Simulation summary

r²SCAN predicts that FeThLa2Sb6 (space group C2) has a calculated band-gap energy of 0.00 eV.
GGA-PBEsol predicts that AlGaEuS4 (space group Ama2) has a f-electron excitation energy to the unoccupied bands in the Hubbard-I approximation of 2.7 eV.
r²SCAN predicts that V2Se2S (space group C2/m) has a max. atomic moment of 1.90 μ_B, a saturation magnetisation μ_0M_s of 0.00 T, an abs(P(E_F)) of 0.0 % and an energetic preference for ferromagnetism over the lowest-lying alternative ordering of -15 meV per magnetic atom.
r2SCAN+rVV10 gives ordered Mn2Br3.5Cl1.5 (space group Cm) a max. atomic moment of 4.35 μ_B, a saturation magnetisation μ_0M_s of 0.58 T, an abs(P(E_F)) of 100 % and an energetic preference for ferromagnetism over the lowest-lying alternative ordering of 4 meV per magnetic atom.
r²SCAN gives Al3Hf2 (space group Fdd2) a cell volume per atom of 17.9 Å³/atom.
r²SCAN predicts that Ga6Fe6Hf (space group Immm) has a cell volume per atom of 13.8 Å³/atom.
r²SCAN predicts that CaLaCu (space group P21/m) has a heat of formation of -0.05 eV per atom.
r2SCAN+rVV10 predicts that K2VB2O6 (space group R-3m) has a cell volume per atom of 11.4 Å³/atom.